{"formula": "SrCuTeF", "sg": "P4/nmm", "xc": "r²SCAN+rVV10", "mass per unit volume [g/cc]": 6.09, "ΔE vs. competing phases [meV per atom]": 3, "E_coh [eV per atom]": 4.50}
{"formula": "Sr2PbSe3 (strontium lead selenide)", "sg": "P-3m1", "xc": "r²SCAN+rVV10", "mass per unit volume [g/cc]": 5.71, "ΔE vs. competing phases [meV per atom]": 16, "E_coh [eV per atom]": 4.32}
{"formula": "monoclinic molybdenum dioxide", "xc": "r2SCAN", "mass per unit volume [g/cc]": 6.47, "ΔE vs. competing phases [meV per atom]": -102, "E_coh [eV per atom]": 5.88, "density of states at the Fermi energy [per eV per atom]": 0.16, "experimental value": "density 6.5 g/cm³ (monoclinic (distorted rutile)), cohesive energy 6.03 eV per atom (atomization enthalpy at 298 K, from measured heats, thermochemical cycle)"}
{"formula": "Li2BC", "sg": "R3m", "xc": "r2SCAN", "mass per unit volume [g/cc]": 1.53, "ΔE vs. competing phases [meV per atom]": 13, "E_coh [eV per atom]": 4.56, "density of states at the Fermi energy [per eV per atom]": 0.14}
{"formula": "NaBiNb2S4", "sg": "R-3m", "xc": "r²SCAN+rVV10", "mass per unit volume [g/cc]": 5.78, "ΔE vs. competing phases [meV per atom]": 20, "E_coh [eV per atom]": 4.90, "density of states at the Fermi energy [per eV per atom]": 0.09}
{"formula": "intermetallic CaPd2Al2", "sg": "I4/mmm", "xc": "PBEsol", "mass per unit volume [g/cc]": 5.47, "density of states at the Fermi energy [per eV per atom]": 0.45}
{"formula": "Re2Al3Ge", "sg": "P4mm", "xc": "r2SCAN", "mass per unit volume [g/cc]": 10.20, "ΔE vs. competing phases [meV per atom]": 37, "E_coh [eV per atom]": 5.23, "density of states at the Fermi energy [per eV per atom]": 0.51}
{"formula": "K3SbO3", "sg": "R3m", "xc": "r²SCAN+rVV10", "mass per unit volume [g/cc]": 3.40, "ΔE vs. competing phases [meV per atom]": 158, "E_coh [eV per atom]": 3.57}
{"formula": "CsPaO3 (cesium protactinium oxide)", "sg": "Pm-3m", "xc": "r2SCAN", "mass per unit volume [g/cc]": 7.87, "E_coh [eV per atom]": 6.41}
{"formula": "intermetallic Sc2RuOs", "sg": "Fm-3m", "xc": "r2SCAN", "mass per unit volume [g/cc]": 9.66, "ΔE vs. competing phases [meV per atom]": 58, "E_coh [eV per atom]": 6.07, "density of states at the Fermi energy [per eV per atom]": 1.00}
{"formula": "LiNb2S4 (lithium niobium sulfide)", "sg": "R-3m", "xc": "r²SCAN+rVV10", "mass per unit volume [g/cc]": 4.36, "E_coh [eV per atom]": 5.32, "density of states at the Fermi energy [per eV per atom]": 0.394}
{"formula": "intermetallic CaAu4Cd2", "sg": "I4/mmm", "xc": "r²SCAN+rVV10", "mass per unit volume [g/cc]": 12.53, "ΔE vs. competing phases [meV per atom]": -18, "E_coh [eV per atom]": 3.35, "density of states at the Fermi energy [per eV per atom]": 0.27}